{"formula": "F₇Fe₃O", "sg": "Cc, no. 9", "xc": "r2SCAN+U", "largest spin moment within a sphere [μB]": 4.02, "mean spin splitting in the top 1 eV of filled states [eV]": 0.024, "mean spin splitting in the bottom 1 eV of empty states [eV]": 0.008}
{"formula": "CuTi₄Zn₃", "sg": "P4/mmm, no. 123", "xc": "r2SCAN", "plasma frequency [eV]": 4.50, "rms Fermi velocity [×10⁵ m/s]": 4.65, "resistivity times mean free path [×10⁻¹⁶ Ω m²]": 11.8, "lowest plasma frequency [eV]": 3.65, "highest plasma frequency [eV]": 4.88, "resistivity times mean free path along best axis [×10⁻¹⁶ Ω m²]": 9.62}
{"formula": "Rh₃ZnZr₂", "sg": "P3̄m1, no. 164", "xc": "r2SCAN", "interband ε2 (0.5 eV)": 55, "interband ε2 (0.75 eV)": 34, "interband ε2 (1 eV)": 26, "interband ε2 (1.25 eV)": 22, "interband ε2 (1.5 eV)": 21, "interband ε2 (2 eV)": 13}
{"formula": "N₆W₅", "sg": "P6₃/mcm, no. 193", "xc": "r2SCAN", "nearest neighbours (W–N) [Å]": 2.10}
{"formula": "BiCs₅F₂O₄", "sg": "Amm2, no. 38", "xc": "r2SCAN+rVV10", "electrons per atom (filled shells, Cs 5p)": 5.9, "band centre from the valence band top (filled shells, Cs 5p) [eV]": -6.61, "electrons per atom (filled shells, Bi 6s)": 1.0, "band centre from the valence band top (filled shells, Bi 6s) [eV]": -7.61, "electrons per atom (filled shells, Bi 6p)": 1.3, "band centre from the valence band top (filled shells, Bi 6p) [eV]": -2.38}
{"formula": "Ca₃Mg₇Zn₂", "sg": "R3̄m, no. 166", "xc": "r2SCAN", "mean Bader charge (Ca) [e]": 1.29, "mean Bader charge (Mg) [e]": 0.32, "mean Bader charge (Zn) [e]": -3.05}
{"formula": "InS₂Sb", "sg": "R3̄m, no. 166", "xc": "r2SCAN+rVV10", "remark": "metallic, and in good metals electrons carry most of the heat", "bulk over shear modulus": 3.53, "longitudinal sound speed [km/s]": 4.27, "transverse sound speed [km/s]": 1.94, "mean sound speed [km/s]": 2.18, "Debye temperature [K]": 223, "minimum lattice thermal conductivity [W/(m K)]": 0.54}
{"formula": "Ge₃SeTe₄Y₈", "sg": "R3̄m, no. 166", "xc": "r2SCAN+rVV10", "interband ε2 (3 eV)": 7.2, "interband ε2 (5 eV)": 9.9}